Simulation summary

With MACE-MPA-0 (machine-learned potential), we obtain for LaEu3Fe4C4 in I4mm (remark: doubtful: it relaxed to a cell whose proportions differ from the given one's by over 8%) a formation energy of -0.19 eV atom⁻¹. With AM05, we obtain for ZnMg<sub>6</sub>Se<sub>3</sub>Te<sub>4</sub> in No. 160 a formation energy of -0.88 eV atom⁻¹. Calculations on GaInW<sub>2</sub>O<sub>8</sub> in No. 44 with HSE06 (remark: doubtful: the run may have ended in a false, metastable or unconverged electronic or spin state) yield a formation energy of -1.77 eV atom⁻¹. With r2SCAN+D3(BJ), we obtain for Nb<sub>2</sub>Zr<sub>2</sub>CN in No. 10 a formation energy of -0.97 eV atom⁻¹. With MS-PBEl, we obtain for NbScO<sub>4</sub> in No. 12 (remark: doubtful: it includes the strain energy of another functional's geometry) a formation energy of -3.08 eV atom⁻¹. With r2SCAN, we obtain for In<sub>2</sub>MgSeS<sub>2</sub>Te in No. 1 a formation energy of -0.89 eV atom⁻¹. With PBEsol, we obtain for Zn<sub>3</sub>MgNi<sub>6</sub>W<sub>2</sub> in No. 107 a formation energy of -0.16 eV atom⁻¹. With SOGGA, we obtain for Pd<sub>2</sub>Te in No. 194 a formation energy of -0.25 eV atom⁻¹. Calculations on IrMoGe in No. 216 with vdW-DF3-opt2 yield a formation energy of -0.08 eV atom⁻¹. With r2SCAN, we obtain for TiNb3C2N2 in P4/mmm a formation energy of -1.06 eV atom⁻¹. Calculations on BiLiSr in No. 109 with HSE06 yield a formation energy of -0.86 eV atom⁻¹. With PBEsol, we obtain for Ti<sub>4</sub>CuRh<sub>3</sub> in No. 123 a formation energy of -0.58 eV atom⁻¹. Calculations on In<sub>3</sub>NaP<sub>2</sub>Te<sub>2</sub> in No. 115 with r2SCAN yield a formation energy of -0.53 eV atom⁻¹. With LDA, we obtain for Al<sub>2</sub>B<sub>2</sub>SbAs<sub>3</sub> in No. 8 (remark: doubtful: it includes the strain energy of another functional's geometry) a formation energy of 0.09 eV atom⁻¹. With PET-OMat-S (machine-learned potential), we obtain for RhIr<sub>6</sub>Ti in No. 225 a formation energy of -0.37 eV atom⁻¹. With PBEsol, we obtain for GaAgZr<sub>2</sub> in No. 25 a formation energy of -0.32 eV atom⁻¹. Calculations on SrZnO2 in Pnma with PBEsol yield a formation energy of -2.16 eV atom⁻¹. In the lab, Na3P (Na3As type, P63/mmc) shows a formation enthalpy of -32 kcal/mol. With r2SCAN+D3(BJ), we obtain for Na3P in P6/mmm (remark: doubtful: it includes the strain energy of another functional's geometry) a formation energy of -0.39 eV atom⁻¹. Calculations on Ni<sub>3</sub>Ti<sub>5</sub> in No. 123 with HSE06 yield a formation energy of -0.27 eV atom⁻¹. Calculations on Zr<sub>3</sub>S<sub>2</sub>Se<sub>2</sub>Te<sub>2</sub> in No. 156 with rVV10 yield a formation energy of -1.28 eV atom⁻¹. Calculations on Al<sub>3</sub>Cu<sub>2</sub>Ni in No. 164 with rSCAN (remark: doubtful: it includes the strain energy of another functional's geometry) yield a formation energy of -0.37 eV atom⁻¹. With r2SCAN+rVV10, we obtain for V2PdN in R-3m a formation energy of -0.82 eV atom⁻¹. With OFR2, we obtain for CoFeCrSi in No. 216 (remark: doubtful: it includes the strain energy of another functional's geometry) a formation energy of -0.22 eV atom⁻¹. Calculations on CaHgO2 in R-3m with PBEsol yield a formation energy of -1.81 eV atom⁻¹.